{"compound": "Fe2 Rb4 S5", "space_group": "P-1", "method": "PBEsol+DMFT", "remark": "not the ground state", "max. long-lived d moment (PM state) [μ_B]": 2.909, "largest instantaneous d-electron local moment [μ_B]": 3.092}
{"compound": "Fe1 Ga1 Mn2", "system": "(110)-oriented slab, about 8 Å thick, with Sn for the outermost Ga", "method": "PBEsol+DMFT", "max. long-lived d moment (PM state) [μ_B]": 2.903, "largest instantaneous d-electron local moment [μ_B]": 3.216}
{"compound": "K1 Rh1 Te2 (10-10)", "space_group": "P-3m1", "system": "7.1 Å film", "method": "PBEsol+DMFT", "max. long-lived d moment (PM state) [μ_B]": 0.079, "largest instantaneous d-electron local moment [μ_B]": 1.153}
{"compound": "Ni1 Pt1 S2", "space_group": "I4122", "method": "PBEsol+DMFT", "max. long-lived d moment (PM state) [μ_B]": 0.283, "largest instantaneous d-electron local moment [μ_B]": 1.019, "quasiparticle mass enhancement": 1.562}